DFT results

Q: What does r²SCAN give for ordered Ga$_{0.5}$Al$_{0.5}$N (space group P3m1)?
A: The hole effective mass in the heaviest direction is 3.47 m₀, the valence-band DOS effective mass is 2.75 m₀, the splitting between the top two valence bands at the VBM is 0.00 eV and the minimum splitting between the top two valence bands near the VBM is 0.00 eV.

Q: What does r²SCAN give for ordered Ga$_{0.25}$Al$_{0.75}$N (space group I-42m)?
A: The hole effective mass in the heaviest direction is 1.37 m₀, the valence-band DOS effective mass is 5.01 m₀, the splitting between the top two valence bands at the VBM is 0.00 eV and the minimum splitting between the top two valence bands near the VBM is 0.00 eV.